compound  space group  case  theory  remark  surface energy γ [J/m2]
Cu$_{17}$Sn$_{2}$  R-3m  (01-11) slab  DFT (r2SCAN)  -  1.3
Sc3PN  Pnma  (001) surface  DFT (r2SCAN)  -  1.5
MgSnSb2  I-42d  (213) surface  r2SCAN+rVV10  may be polar  0.7
Rh$_{2}$SnAs  Pmn2$_{1}$  (001) slab  DFT (r2SCAN)  -  1.4
Zn$_{3}$Ta$_{2}$O$_{8}$  C2/c  (111) slab  DFT (r2SCAN)  -  0.9
zinc-blende magnesium selenide  -  (211) slab  r2SCAN+rVV10  -  0.8
YCoAl2  Cmcm  (010) surface, no spin  DFT (r2SCAN)  -  1.3
ordered Sr$_{0.5}$Ca$_{0.5}$Zn  Pmc2$_{1}$  (102) slab  DFT (r2SCAN)  -  0.6